{"compound": "SrRu2GeP", "space_group": "I4mm", "system": "Fe substituting for Ru, 1 in 10", "method": "HISS+SOC", "DOS within ~0.4 eV of E_F [states/eV per atom]": 0.341}
{"compound": "NiPtRhW", "space_group": "No. 119", "system": "Cu_Pt, 1/8 substitution", "method": "r2SCAN", "DOS within ~0.4 eV of E_F [states/eV per atom]": 0.664}
{"compound": "AgPd8Zn2", "space_group": "No. 12", "method": "SOGGA", "DOS within ~0.4 eV of E_F [states/eV per atom]": 0.854}
{"compound": "AgAu5Sb", "space_group": "No. 123", "method": "r2SCAN", "DOS within ~0.4 eV of E_F [states/eV per atom]": 0.347}